Simulation summary

SiO2(101) (α-cristobalite, 4.9 single silanols/nm²), band of the bend of SiH bonded to two N and O (the lower in wavenumber of 2 such; one mode per cell) at the reacting site after the step O-SiMe3* + SiH(NMe2)3 → O-SiH(NMe2)2* + SiMe3(NMe2) (earlier: SiMe3(NMe2) binds at O-H and loses NMe2 as HNMe2), in-plane cell area of 1.6 nm² | r2SCAN+rVV10 (remark: the product may have lower forms) | share of the named motion in the band: 68 %
free-standing (101) slab of tetragonal (P42/nmc) Hf0.5Zr0.5O2 with 6 cation layers, orientation indexed in a 3.6 × 3.6 × 5.2 Å cell, Hf/Zr plane-by-plane ordering, bare, Dy_Hf (2) with V_O (1) per 45 Å² cell, dopants in the middle of the film | r2SCAN+rVV10 (remark: not checked against measurements; the doped film is only metastable; the k-mesh can miss a band edge; 4f levels left out) | ionisation energy (face with the higher vacuum level): 7.15 eV | ionisation energy (face with the lower vacuum level): 6.67 eV | electron affinity (face with the higher vacuum level): 3.02 eV | electron affinity (face with the lower vacuum level): 2.54 eV | calculated band gap (counting any surface states): 4.13 eV
trivalent Si center back-bonded to two Si atoms and one O atom near the Si(001)/SiO2 interface, 1.2 Å into the Si from interface 1, total charge 0, reaction: Si• + NH3 → Si-NH2 + H | r2SCAN + harmonic transition-state theory (remark: one path at one site in one model; the bonds that change differ from those named; the released atom ends up bonded, not free; only one step of a longer route, starting from an intermediate; the products have a lower arrangement; only H's modes are counted; no tunnelling; not checked against measurements) | kinetic isotope effect on the reverse rate, hydrogen over deuterium (at 125 °C): 2.1 | kinetic isotope effect on the reverse rate, hydrogen over deuterium (at 400 °C): 1.7
H loss from Si3H8* to form SiH3SiH2SiH2* and H* on the Si-terminated (112) facet of tetragonal-phase WSi2 already carrying 9.6 Si adatoms per nm², in-plane cell area 1.24 nm² | RPBE//rev-vdW-DF2 (remark: the surface itself rearranges) | reverse activation barrier from the separately adsorbed products: 1.37 eV
amorphous InGaZnO_x (In/Ga/Zn molar ratio 2/1/2), Ga atom (bonded to 4 O; 3.65 Å from the defect) at interstitial H (charge -1; as H on metal; nearest metals Ga at 1.7 Å, In at 1.8 Å, Zn at 3.0 Å, In at 3.0 Å and Zn at 3.1 Å) | DFT (r2SCAN) (remark: not checked against measurements; a learned potential made the glass; usually not the lowest form at this charge; includes a lasting rearrangement of the glass; without the cell's charged background, about 0.2 eV higher per unit of positive charge; with the core hole its sign may differ) | initial-state Ga 1s binding-energy shift (relative to its element's mean in the defect-free film): -0.41 eV | initial-state Ga 1s binding-energy shift (relative to the same atom without the defect): 0.21 eV
reaction Hf(N(CH3)2)2(Cp)* → Hf(N(CH3)2)2* + (Cp)* on Si-terminated HfSi(210) (axes b < c < a) | harmonic transition-state theory on r2SCAN+rVV10//rev-vdW-DF2 (remark: the same calculation in rev-vdW-DF2 missed its lab check on barriers; DFT didn't follow the whole path) | log10 of the forward rate constant in s⁻¹ (200 °C): -1.9 | log10 of the forward rate constant in s⁻¹ (300 °C): 0.9 | log10 of the forward rate constant in s⁻¹ (400 °C): 3.0 | log10 of the backward rate constant in s⁻¹ (300 °C, per site at unit coverages): 7.6
sapphire (Al2O3), Ge(Al)-Zn(Al), charge 0, atom: Zn with 6 O at 1.91 to 2.26 Å, part of the defect | DFT (r2SCAN) | Bader charge of Zn (ground state): 1.35 e
amorphous InGaZnO_x (In/Ga/Zn molar ratio 2/1/3), Ga atom (bonded to 5 O; to 4 O without the defect; 3.85 Å from the defect) at interstitial H (charge -1; as H on metal; nearest metals Zn at 1.7 Å, Zn at 1.9 Å, Zn at 2.5 Å, Zn at 2.8 Å and Zn at 3.1 Å) | DFT (r2SCAN) (remark: not checked against measurements; a learned potential made the glass; usually not the lowest form at this charge; includes a lasting rearrangement of the glass; without the cell's charged background, about 0.2 eV higher per unit of positive charge; with the core hole its sign may differ) | initial-state Ga 1s binding-energy shift (relative to its element's mean in the defect-free film): -0.20 eV | initial-state Ga 1s binding-energy shift (relative to the same atom without the defect): -0.23 eV
a regular In-O bond near the interface of Al2O3 on cation-terminated In0.5Ga0.5As(001), 0.5 Å into the amorphous Al2O3 from interface 1, the upper cation-terminated (001) face of In0.5Ga0.5As against Al2O3, total charge 0, reaction: In-O + H2O → In-OH + H-O | HISS (remark: one path at one site in one model; not checked against measurements) | energy of the initial state relative to the neutral site alone and H2O in the gas: 0.62 eV | energy of the transition state relative to the neutral site alone and H2O in the gas: 1.09 eV
diamond cubic Si (Fd-3m), As(Si)-Pt(Si), total magnetization (μB): 1 for q = 0, 2 for q = -1 | HISS (remark: the spin is unsure) | mass-weighted displacement ΔQ between the charge states (0/-1): 1.56 amu^½ Å | largest displacement of an atom between the charge states (0/-1): 0.09 Å
amorphous InGaZnO_x (In/Ga/Zn molar ratio 3/2/1), O atom (neighbours Ga at 1.83 Å (which has 4 O), In at 2.06 Å (5 O), In at 2.25 Å (6 O); H at 2.07 Å; 2.07 Å from the defect) at an O vacancy holding one H (charge -1; as H on metal; the missing O was bonded to 2 In and 2 Ga; nearest metals Ga at 1.6 Å, Ga at 1.7 Å, In at 2.5 Å, In at 2.9 Å and In at 3.5 Å) | DFT (r2SCAN) (remark: not checked against measurements; a learned potential made the glass; metals trap two of the electrons, and in HSE06 such forms are almost never as stable as charge +1; includes a lasting rearrangement of the glass; without the cell's charged background, about 0.2 eV higher per unit of positive charge; with the core hole its sign may differ) | initial-state O 1s binding-energy shift (relative to its element's mean in the defect-free film): 0.08 eV | initial-state O 1s binding-energy shift (relative to the same atom without the defect): 0.62 eV
Cu (Fm-3m), ruthenium atoms randomly occupying copper lattice sites, mean over directions with stationary atoms, 5.8 defects for every 100 sites of the host lattice | LDA + Kubo-Greenwood on PBEsol geometries | residual resistivity: 57.2 μΩ cm | residual resistivity per defect concentration: 9.9 μΩ cm per % of sites